At the r²SCAN level, Fe8GaGe2 (Immm) shows a number of electrons in occupied 4s states per Ge atom of 1.5, a normalized first moment of the occupied Ge 4s projected density of states about EF of -9.89 eV, a number of electrons in occupied 4p states per Ge atom of 3.3 and a normalized first moment of the occupied Ge 4p projected density of states about EF of -4.32 eV.
According to r²SCAN, OsCr5 (P4/mmm, tetragonal) has a spectral reflectance R(λ) at 450 nm of 59 %, a spectral reflectance R(λ) at 550 nm of 59 %, a spectral reflectance R(λ) at 633 nm of 58 % and a spectral reflectance R(λ) at 650 nm of 57 %.
According to HSE06, Pb4Te3S (P4/mmm) has a computed VBM–CBM gap of 0.55 eV.
According to r²SCAN, Pt2Ir3La8 (P-1, triclinic) has a number of electrons in occupied 5d states per La atom of 2.1, a normalized first moment of the occupied La 5d projected density of states about EF of -2.27 eV, a number of electrons in occupied 4f states per La atom of 0.2, a normalized first moment of the occupied La 4f projected density of states about EF of -2.36 eV, a number of electrons in occupied 5d states per Ir atom of 8.0 and a normalized first moment of the occupied Ir 5d projected density of states about EF of -2.73 eV.
At the r2SCAN+rVV10 level, GaSiSe3 (P-31m, trigonal) shows an elastic shear modulus of 19.4 GPa, a Young's modulus (Y) of 49.5 GPa, a ν of 0.27, a volumetric mass density of 4.82 g/cm³, a bulk modulus B of 27.5 GPa and a universal anisotropy index (5G_V/GR + KV/KR − 6) of 6.4.
According to r²SCAN, Zn3YN3 (P63/mmc, hexagonal) has an effective mass of electrons of 0.17 m_e.
At the r2SCAN+rVV10 level, PH4At (P4/nmm, tetragonal) shows an E(VB) − E(VB−1) of 0.00 eV.
According to HSE06, CuAsO2 (C2, monoclinic) has a computed minimum direct band gap of 3.51 eV and a computed energy gap including spin-orbit interaction of 3.25 eV.
At the r²SCAN level, Ir3Rh4Mn2 (C2/m, monoclinic) shows an orbital-resolved DOS at EF for Mn 3d (eV⁻¹ per Mn atom) of 0.52, an orbital-resolved DOS at EF for Rh 4d (eV⁻¹ per Rh atom) of 0.97 and an orbital-resolved DOS at EF for Ir 5d (eV⁻¹ per Ir atom) of 0.97.
According to r²SCAN, Ga2Au2HfBa (P-6m2, hexagonal) has a real relative permittivity (n² − k²) at 633 nm of 3.6 and an Im(ε) at 633 nm of 16.
At the r²SCAN level, InAu6Mn (P4/mmm, tetragonal) shows a computed VBM–CBM gap of 0.00 eV.
According to r²SCAN, Y2AuZn3Al4 (P-4m2) has a L* (CIELAB colour) of 79, a CIELAB a* of -1, a CIELAB b* of 1 and a C* of 2.